[DFT-LDA] Cd2NF (I41/amd, no. 141): density of states within about 0.2 eV of the Fermi energy = 0.108 states/eV per atom
[GGA-PBEsol] CsIF2 (R-3m, no. 166): wavenumber of the lowest-lying optical phonon at the Brillouin zone centre (negative if imaginary) = 49.24 cm-1
[MACE-MPA-0 (machine-learned potential)] Ca3SO6 (R-3, no. 148), with the lattice vectors of Ca3SeO6: B0 = 74 GPa
[AM05] NbV4Co (F-43m): magnetization M = 0.29 μ_B/atom
[PET-OMAD-S (machine-learned potential)] W3Sn (Pm-3n, no. 223): B0 = 246 GPa
[r2SCAN meta-GGA] L12 Cu3Ag (Pm-3m, no. 221) (remark: doubtful): mean carrier speed at the Fermi energy = 9.016 10⁵ m/s
[DFT-LDA] CaLiP (P63/mmc, no. 194): hole effective mass (harmonic mean over directions) = 0.244 m₀
[GGA-PBEsol] Ca2CrP3 (P-1): density of states within about 0.4 eV of the Fermi energy = 0.467 states/eV per atom